Computed values

Within r²SCAN+rVV10, Ag₂MgAsSe₄ [I4̄] is found to have an unscreened Drude plasma energy of 1.74 eV, a lowest principal unscreened plasma frequency of 0.92 eV, a lowest plasmon excitation energy of 0.59 eV, an onset of interband transitions of 0.72 eV, an energy width of the transparent range above the plasmon of 0.14 eV and a solar absorptance of an opaque sample of 73 %.
the scandium palladium silicide ScPd₅Si [P4/mmm] was studied in r²SCAN, where its unscreened Drude plasma energy equals 3.84 eV, its lowest principal unscreened plasma frequency equals 3.54 eV, its onset of interband transitions equals 0.53 eV, its solar absorptance of an opaque sample equals 45 %, its VLT (10 nm film) equals 13 % and its hyperbolic window width equals 0.00 eV.
Within r²SCAN+rVV10, YbCd(OH)₂Br₂ [P3m1] is found to have an unscreened Drude plasma energy of 0.94 eV, a lowest principal unscreened plasma frequency of 0.28 eV, a lowest plasmon excitation energy of 0.85 eV, an energy width of the transparent range above the plasmon of 0.00 eV, a solar absorptance of an opaque sample of 88 % and a VLT (10 nm film) of 88 %.
Within r²SCAN, Sr₂Tc₂Ge₂N [C2/m] is found to have an unscreened Drude plasma energy of 2.90 eV, a lowest principal unscreened plasma frequency of 1.92 eV, a lowest plasmon excitation energy of 14.05 eV, a solar absorptance of an opaque sample of 53 %, a VLT (10 nm film) of 32 % and a hyperbolic window width of 0.00 eV.
Within r²SCAN, the calcium gallium germanide Ca₂Ga₃Ge [Pmm2] is found to have an unscreened Drude plasma energy of 3.51 eV, a lowest principal unscreened plasma frequency of 3.25 eV, a lowest plasmon excitation energy of 13.46 eV, an onset of interband transitions of 0.62 eV, a solar absorptance of an opaque sample of 56 % and a VLT (10 nm film) of 17 %.
Within r²SCAN, LaMgCu intermetallic [P6̄2m] is found to have an unscreened Drude plasma energy of 3.23 eV, a lowest principal unscreened plasma frequency of 2.95 eV, a lowest plasmon excitation energy of 11.07 eV, a localized surface plasmon resonance quality factor −ε_1/ε_2 at 633 nm of 0.62, a solar absorptance of an opaque sample of 35 % and a VLT (10 nm film) of 30 %.
Within r²SCAN+rVV10, Y₈SbP₃Te₄ [R3̄m] is found to have an unscreened Drude plasma energy of 3.30 eV, a lowest principal unscreened plasma frequency of 2.45 eV, a lowest plasmon excitation energy of 16.06 eV, a solar absorptance of an opaque sample of 63 %, a VLT (10 nm film) of 53 % and a hyperbolic window width of 0.25 eV.
LaSc₃Al₄ intermetallic [Pmma] was studied in r²SCAN, where its unscreened Drude plasma energy equals 2.65 eV, its lowest principal unscreened plasma frequency equals 2.41 eV, its lowest plasmon excitation energy equals 13.68 eV, its localized surface plasmon resonance quality factor −ε_1/ε_2 at 633 nm equals 0.02, its solar absorptance of an opaque sample equals 43 % and its VLT (10 nm film) equals 21 %.
CaRh6Sb3As [P-6m2] was studied in r²SCAN, where its unscreened Drude plasma energy equals 3.07 eV, its lowest plasmon excitation energy equals 18.57 eV, its solar absorptance of an opaque sample equals 48 %, its VLT (10 nm film) equals 21 %, its hyperbolic window width equals 0.00 eV and its mean ε2 over 800–2500 nm (interband only, no Drude term) equals 24.
Sr₂CaZn₃Sn₄ intermetallic [P4̄m2] was studied in r²SCAN, where its unscreened Drude plasma energy equals 3.57 eV, its lowest principal unscreened plasma frequency equals 0.78 eV, its lowest plasmon excitation energy equals 11.83 eV, its localized surface plasmon resonance quality factor −ε_1/ε_2 at 633 nm equals 0.01, its solar absorptance of an opaque sample equals 44 % and its VLT (10 nm film) equals 23 %.
Within r²SCAN, MoRu3 [Pmm2] is found to have an unscreened Drude plasma energy of 6.81 eV, a lowest principal unscreened plasma frequency of 6.18 eV, a lowest plasmon excitation energy of 11.11 eV, a localized surface plasmon resonance quality factor −ε_1/ε_2 at 633 nm of 0.00, a solar absorptance of an opaque sample of 30 % and a VLT (10 nm film) of 8 %.
Within r²SCAN, Mg2Ni3Al [R-3m] is found to have an unscreened Drude plasma energy of 3.96 eV, a lowest principal unscreened plasma frequency of 3.35 eV, a lowest plasmon excitation energy of 15.46 eV, a localized surface plasmon resonance quality factor −ε_1/ε_2 at 633 nm of 0.59, a solar absorptance of an opaque sample of 35 % and a VLT (10 nm film) of 31 %.
ScAuZn [P-62m] was studied in r²SCAN, where its unscreened Drude plasma energy equals 3.91 eV, its lowest principal unscreened plasma frequency equals 3.02 eV, its lowest plasmon excitation energy equals 12.21 eV, its localized surface plasmon resonance quality factor −ε_1/ε_2 at 633 nm equals 0.30, its solar absorptance of an opaque sample equals 39 % and its VLT (10 nm film) equals 24 %.
Within r²SCAN, PtZnSn [F-43m] is found to have an unscreened Drude plasma energy of 8.10 eV, a lowest plasmon excitation energy of 14.66 eV, a localized surface plasmon resonance quality factor −ε_1/ε_2 at 633 nm of 3.1, a solar absorptance of an opaque sample of 23 %, a VLT (10 nm film) of 57 % and a mean ε2 over 800–2500 nm (interband only, no Drude term) of 22.
Within r²SCAN, Ca₆ZnAl intermetallic [I4/mmm] is found to have an unscreened Drude plasma energy of 3.43 eV, a lowest principal unscreened plasma frequency of 2.97 eV, a lowest plasmon excitation energy of 9.57 eV, a localized surface plasmon resonance quality factor −ε_1/ε_2 at 633 nm of 1.8, a solar absorptance of an opaque sample of 30 % and a VLT (10 nm film) of 60 %.
YMgCu₂Ga₂ intermetallic [P3̄m1] was studied in r²SCAN, where its unscreened Drude plasma energy equals 5.71 eV, its lowest principal unscreened plasma frequency equals 4.79 eV, its lowest plasmon excitation energy equals 13.79 eV, its localized surface plasmon resonance quality factor −ε_1/ε_2 at 633 nm equals 0.53, its solar absorptance of an opaque sample equals 36 % and its VLT (10 nm film) equals 38 %.
ErMoC2 [Pnma] was studied in r²SCAN, where its unscreened Drude plasma energy equals 3.35 eV, its lowest principal unscreened plasma frequency equals 2.77 eV, its lowest plasmon excitation energy equals 17.20 eV, its solar absorptance of an opaque sample equals 49 %, its VLT (10 nm film) equals 25 % and its hyperbolic window width equals 0.00 eV.
Within r²SCAN, Sc3InO2 [Pmmn] is found to have an unscreened Drude plasma energy of 1.73 eV, a lowest principal unscreened plasma frequency of 1.05 eV, a lowest plasmon excitation energy of 9.26 eV, a solar absorptance of an opaque sample of 52 %, a VLT (10 nm film) of 25 % and a hyperbolic window width of 0.00 eV.
Within r²SCAN, the lanthanum nickel silver antimonide La₂Ni₃AgSb₄ [P4̄m2] is found to have an unscreened Drude plasma energy of 3.16 eV, a lowest principal unscreened plasma frequency of 2.76 eV, a lowest plasmon excitation energy of 14.33 eV, a solar absorptance of an opaque sample of 47 %, a VLT (10 nm film) of 28 % and a hyperbolic window width of 0.00 eV.
Within r²SCAN, PdPtAl intermetallic [P6₃/mmc] is found to have an unscreened Drude plasma energy of 5.51 eV, a lowest principal unscreened plasma frequency of 3.87 eV, a lowest plasmon excitation energy of 18.46 eV, a localized surface plasmon resonance quality factor −ε_1/ε_2 at 633 nm of 0.17, a solar absorptance of an opaque sample of 38 % and a VLT (10 nm film) of 24 %.
HoAl₃ intermetallic [Pm3̄m] was studied in r²SCAN, where its unscreened Drude plasma energy equals 6.06 eV, its lowest plasmon excitation energy equals 15.26 eV, its solar absorptance of an opaque sample equals 40 %, its VLT (10 nm film) equals 12 % and its mean ε2 over 800–2500 nm (interband only, no Drude term) equals 11.
Mn₃NiAl₄ intermetallic [P4/mmm] was studied in r²SCAN, where its unscreened Drude plasma energy equals 4.16 eV, its lowest principal unscreened plasma frequency equals 3.76 eV, its lowest plasmon excitation energy equals 17.78 eV, its localized surface plasmon resonance quality factor −ε_1/ε_2 at 633 nm equals 0.11, its solar absorptance of an opaque sample equals 43 % and its VLT (10 nm film) equals 28 %.
Within r²SCAN, SrPdAl intermetallic [Pbcm] is found to have an unscreened Drude plasma energy of 3.25 eV, a lowest principal unscreened plasma frequency of 1.91 eV, a lowest plasmon excitation energy of 8.71 eV, a localized surface plasmon resonance quality factor −ε_1/ε_2 at 633 nm of 0.31, a solar absorptance of an opaque sample of 42 % and a VLT (10 nm film) of 30 %.
Within r²SCAN, the lanthanum yttrium boride LaY₃B₂₄ [P4/mmm] is found to have an unscreened Drude plasma energy of 5.58 eV, a lowest principal unscreened plasma frequency of 5.22 eV, a lowest plasmon excitation energy of 1.88 eV, an energy width of the transparent range above the plasmon of 0.21 eV, a solar absorptance of an opaque sample of 43 % and a VLT (10 nm film) of 78 %.